Simulation summary

According to B2GP-PLYP-D3(BJ)//ωB97X-D3(BJ), the gas-phase dissociation Ta(NtBu)Br2 → Ta(NtBu)Br + Br (remark: not checked against measurements; a ground state's spin is unsure) has a bond dissociation energy at 0 K of 4.75 eV.
According to B2GP-PLYP-D3(BJ)//ωB97X-D3(BJ), cleavage of the CHF₂CF₂CF₂–H bond in gas-phase CHF₂CF₂CHF₂ (parent molecule: 1,1,2,2,3,3-hexafluoropropane) (remark: not checked against measurements) has a bond dissociation energy at 0 K of 4.27 eV.
At the ωB97M-V//ωB97X-D3(BJ) level, cleavage of the WCl₄(OH)–Cl bond in gas-phase WCl₅(OH) (remark: not checked against measurements) shows a bond dissociation energy at 0 K of 1.89 eV.
At the B2GP-PLYP-D3(BJ)//ωB97X-D3(BJ) level, the gas-phase dissociation InH3(SMe2) → InH2(SMe2) + H (remark: not checked against measurements) shows a bond dissociation energy at 0 K of 3.05 eV.
At the ωB97M-V//ωB97X-D3(BJ) level, cleavage of the NF₂–Br bond in gas-phase NF₂Br (remark: not checked against measurements) shows a bond dissociation energy at 0 K of 0.94 eV.
According to ωB97M-V//ωB97X-D3(BJ), the gas-phase dissociation SnH3(OMe) → SnH2(OMe) + H (remark: not checked against measurements) has a bond dissociation energy at 0 K of 3.13 eV.
According to PBE0-D3(BJ)//ωB97X-D3(BJ), vapor-phase Y(SH) splitting into one yttrium atom and SH (remark: not checked against measurements; an atom's spin-orbit lowering may be too small) has a bond dissociation energy at 0 K of 3.80 eV.
According to CCSD(T)//ωB97X-D3(BJ), the gas-phase dissociation ScEtCl2 → ScCl2 + C2H5 (remark: not checked against measurements) has a bond dissociation energy at 0 K of 3.24 eV.
According to B2GP-PLYP-D3(BJ)//ωB97X-D3(BJ), the gas-phase dissociation Htriaz → (CH3)2CHNHNNC(CH3)2 + H (parent molecule: 1,3-diisopropyltriazene) (remark: not checked against measurements) has a bond dissociation energy at 0 K of 3.28 eV.
According to PBE0-D3(BJ)//ωB97X-D3(BJ), the gas-phase dissociation Rh(C5Me5)(cod) → Rh(C5Me5) + cod (cod: 1,5-cyclooctadiene) (remark: not checked against measurements) has a bond dissociation energy at 0 K of 3.83 eV.
According to PBE0-D3(BJ)//ωB97X-D3(BJ), the gas-phase dissociation SiMe3(NMe2) → SiMe2(NMe2) + CH3 (remark: not checked against measurements) has a bond dissociation energy at 0 K of 3.70 eV.
At the PBE0-D3(BJ)//ωB97X-D3(BJ) level, the gas-phase dissociation Sb(NH2) → Sb + NH2 (remark: not checked against measurements; a ground state's spin is unsure) shows a bond dissociation energy at 0 K of 2.35 eV.
According to CCSD(T)//ωB97X-D3(BJ), the gas-phase dissociation 4-FC6H4NH2 → C6H5FN (SMILES [NH]c1ccc(F)cc1) + H (parent molecule: 4-fluoroaniline) (remark: not checked against measurements) has a bond dissociation energy at 0 K of 3.84 eV.
At the ωB97M-V//ωB97X-D3(BJ) level, the gas-phase dissociation MgCl(OEt) → MgCl + OEt (remark: not checked against measurements; a structure keeps a stray imaginary mode) shows a bond dissociation energy at 0 K of 4.02 eV.
According to r2SCAN-D4//ωB97X-D3(BJ), the gas-phase dissociation SiCl(NMe2) → SiCl + NMe2 (remark: not checked against measurements) has a bond dissociation energy at 0 K of 3.81 eV.
At the r2SCAN-D4//ωB97X-D3(BJ) level, NbO(OH) → NbO + OH (gas phase) (remark: not checked against measurements) shows a bond dissociation energy at 0 K of 4.64 eV.
According to PBE0-D3(BJ)//ωB97X-D3(BJ), cleavage of the Se(SH)–Cl bond in gas-phase SeCl(SH) (remark: not checked against measurements) has a bond dissociation energy at 0 K of 2.42 eV.
According to B2GP-PLYP-D3(BJ)//ωB97X-D3(BJ), HfCl₃(NH₂) → HfCl₃ + NH₂ (gas phase) (remark: not checked against measurements) has a bond dissociation energy at 0 K of 4.66 eV.
According to B2GP-PLYP-D3(BJ)//ωB97X-D3(BJ), the gas-phase dissociation SiCl2(SMe) → SiCl2 + SMe (remark: not checked against measurements) has a bond dissociation energy at 0 K of 1.95 eV.
At the r2SCAN-D4//ωB97X-D3(BJ) level, the gas-phase dissociation SiMe2(OMe)2 → SiMe2(OMe) + OCH3 (remark: not checked against measurements) shows a bond dissociation energy at 0 K of 4.84 eV.
At the B2GP-PLYP-D3(BJ)//ωB97X-D3(BJ) level, the gas-phase dissociation GeH(OMe) → Ge(OMe) + H (remark: not checked against measurements) shows a bond dissociation energy at 0 K of 2.83 eV.
At the r2SCAN-D4//ωB97X-D3(BJ) level, cleavage of the BH(CO)–H bond in gas-phase BH₂(CO) (remark: not checked against measurements) shows a bond dissociation energy at 0 K of 3.69 eV.
According to r2SCAN-D4//ωB97X-D3(BJ), cleavage of the InI₂–Cl bond in gas-phase InClI₂ (remark: not checked against measurements) has a bond dissociation energy at 0 K of 3.55 eV.
According to B2GP-PLYP-D3(BJ)//ωB97X-D3(BJ), cleavage of the AsF₂–F bond in gas-phase AsF₃ (remark: not checked against measurements) has a bond dissociation energy at 0 K of 4.93 eV.